Computed values

When an O atom (bonded to 3 Ga; 3.36 Å from the defect) at an O vacancy holding one H (charge +1; as H on metal; the missing O was bonded to 3 Ga; nearest metals Ga at 1.7 Å, Ga at 1.8 Å, Ga at 2.6 Å, Ga at 3.3 Å and Ga at 3.4 Å) in a-Ga-Zn-O (cation ratio Ga:Zn = 5:1) is calculated with r²SCAN (remark: such values missed their lab check; a learned potential made the glass; includes a lasting rearrangement of the glass), the C_Q (e²qQ/h) of ¹⁷O is 6.56 MHz and the quadrupole asymmetry parameter η is 0.25.